When Sr2HfTiO6 (space group #25) is calculated with GGA-PBEsol, the longest Sr–X distance (X = first-shell neighbor) is 3.065 Å. We ran GFN1-xTB (tight binding) on Sn5Si3 (space group R3m) and found that its lowest optical phonon frequency at Γ (imaginary shown as negative) is 10.19 cm⁻¹. We ran HSE03 on wurtzite magnesium monoxide (space group #186) and found that its calculated Eg (direct) is 4.836 eV. In the lab, MgO (Fm-3m) shows a band gap of 7.8 eV (direct). We ran RPBE on Ag3CdNiSe4 (space group #215) (AFM stacking of FM (111) layers) and found that its magnetization M is 0.00 Bohr magnetons per atom. We ran PET-MAD-S 1.6 (machine-learned potential) on TiAlN2 (space group #115) and found that its VRH shear modulus G is 96.80 GPa, its VRH-averaged elastic modulus E is 249.0 GPa, its elastic stiffness c11 is 338.9 GPa, its elastic stiffness c12 is 89.81 GPa, its elastic stiffness c13 is 150.0 GPa and its elastic stiffness c33 is 289.3 GPa. Measurements on Ti0.5Al0.5N (alloy) find a Young's modulus of 450 GPa (film, approximate, sputtered coating, residual stress -1.5 GPa). When Ba4NiNbO8 (space group #65) is calculated with PBE+U, the volume per atom is 16.0 Å³ per atom. When HfPb5C3Ge3 (space group #156) (under 4 GPa) is calculated with GGA-PBEsol, the density of electronic states g(E) within roughly 0.4 eV on either side of the Fermi level is 0.444 states/eV per atom. When ScAlN2 (space group P4/mmm) (-1.2% biaxial strain in the (100) plane) is calculated with GW (G₀W₀@LDA), the calculated Eg (direct) is 1.589 eV. We ran MACE-MPA-0 (machine-learned potential) on Ta2NbCo9 (space group #123) (under 15 GPa) and found that its volume per atom is 11.5 Å³ per atom. We ran GFN1-xTB (tight binding) on B6N5Sb (space group #8) (remark: doubtful: it relaxed to a cell whose proportions differ from the given one's by over 8%) and found that its density of electronic states g(E) within roughly 0.4 eV on either side of the Fermi level is 0.113 states/eV per atom. We ran r2SCAN+rVV10 on SiC (carborundum) (space group #187) (+1.2% (0001) biaxial strain) and found that its ΔE vs. the undeformed cell is 8.714 meV/atom and its mean biaxial stress (tension positive) is 8.125 GPa. When Sn2ZrTiO6 (space group Pmm2) (+1% uniaxial strain along [001]) is calculated with optB88-vdW, the calculated Eg (direct) is 1.707 eV.